compound; system; method; remark; shift of the vacuum level from the unmodified surface (against the potential deep in the slab) [eV]
rearranged bare monoclinic HfO2(001) after adsorption of 2.8 HF/nm²; 1.05 nm² cell; HSE06//r²SCAN+rVV10; a rebuilt layer, which a real surface needn't reach; -0.61
hydroxylated bixbyite In2O3(111) surface bearing 3.4 bridging OH/nm², after 3.4 OH/nm² were substituted by F; 1.78 nm² cell; RPBE//r²SCAN+rVV10; -; 1.46
AlN(10-10), with one OH on each top Al and one H on each top N, after adsorbing 8.6 HF per nm²; 0.93 nm² cell; RPBE//r²SCAN+rVV10; "a rebuilt layer, which a real surface needn't reach; the starting surface has a lower form"; -1.79
initially pristine wurtzite ZnO(10-10) with HCl adsorbed at 8.9 nm⁻²; 1.34 nm² cell; r²SCAN+rVV10; a rebuilt layer, which a real surface needn't reach; 1.40
hydroxylated α-quartz SiO2(0001) (9.7 geminal silanols/nm²) after adsorption of 4.2 HCl/nm²; 1.44 nm² cell; RPBE//r²SCAN+rVV10; -; 0.81
initially bare Si(100), with buckled dimers (p(2×2)), after adsorbing 13.5 Br per nm²; 1.18 nm² cell; RPBE//r²SCAN+rVV10; "a rebuilt layer, which a real surface needn't reach; r2SCAN+rVV10 missed its lab check on level shifts"; 0.53
InP(110) + 5.4 F/nm² (adsorbed on the bare surface); 1.47 nm² cell; HSE06//r²SCAN+rVV10; "a rebuilt layer, which a real surface needn't reach; r2SCAN+rVV10 missed its lab check on level shifts"; 0.49
H-covered amorphous InGaZnO4 (15.5 H/nm², initially bare); 1.16 nm² cell; HSE06//r²SCAN+rVV10; "a rebuilt layer, which a real surface needn't reach; electrons probably enter the slab's conduction band, so it's sensitive to the cell and method; one patch of a glass that a learned potential made"; -0.55
initially bare β-Si3N4(10-10), after adsorbing 6.0 Cl per nm²; 1.32 nm² cell; rev-vdW-DF2//r²SCAN+rVV10; a rebuilt layer, which a real surface needn't reach; 0.03
hydroxylated (-111)-oriented monoclinic ZrO2 with 4.5 bridging OH nm⁻², plus 4.5 adsorbed HF nm⁻²; 1.33 nm² cell; HSE06//r²SCAN+rVV10; a rebuilt layer, which a real surface needn't reach; 0.74
fluorinated MgO(111), with 13.1 bridging F per nm², after replacing 3.3 O per nm² by 2 F each; 0.92 nm² cell; HSE06//r²SCAN+rVV10; a rebuilt layer, which a real surface needn't reach; -0.18
4H-SiC(0001), with one H on each top Si atom, after replacing 12.2 H per nm² by F; 0.98 nm² cell; rev-vdW-DF2//r²SCAN+rVV10; "a rebuilt layer, which a real surface needn't reach; on the hexagonally stacked one of this polytype's two terraces; r2SCAN+rVV10 missed its lab check on level shifts"; 2.18